First-principles data

When monoclinic K<sub>2</sub>BaCd<sub>2</sub>Te<sub>4</sub> (#12) is calculated with DFT (PBEsol), the formation enthalpy is -0.92 eV/atom.
When InAlPBi (P3m1) is calculated with HSE06 hybrid DFT, the electronic density of states near the Fermi level (within about 0.2 eV) is 0.096 states/eV per atom.
We ran HSE06 hybrid DFT on In2TiBr2I4 (C2/m) and found that its calculated energy band gap is 1.60 eV.
When orthorhombic Hf<sub>4</sub>C<sub>3</sub>N (#65) is calculated with MACE-MPA-0 (machine-learned potential), the formation enthalpy is -1.28 eV/atom.